DFT results

crystal  space group  method  formation energy per atom [eV atom⁻¹]  lab value
C2Cl4F2  C2/m  r²SCAN+rVV10  -0.8  -
Cs2CrO3  Cmce  r²SCAN+U  -2.0  -
Na2Ba2OTe2  Pccm  r²SCAN+rVV10  -1.8  -
FeCoIrAl  F-43m  r2SCAN  -0.6  -
LaSn  P4/mmm  PBE  -0.7  -
PbAuF8  P-1  r2SCAN  -1.5  -
K2NiF4-type Ca2SiO4  -  HSE06  -3.0  Ca2SiO4 (β-larnite, P21/c): formation enthalpy = -2308 kJ/mol (298 K)
Rb3Ni2Br7  I4/mmm  r2SCAN  -1.3  -
RbKGe2Cl6  P21  r²SCAN+rVV10  -1.5  -
Ba2HfTaO6  Fm-3m  r2SCAN  -3.4  -
beta2-Na2ThF6  -  r²SCAN+rVV10  -3.9  -
LaCo4B  P6/mmm  PBE  -0.2  -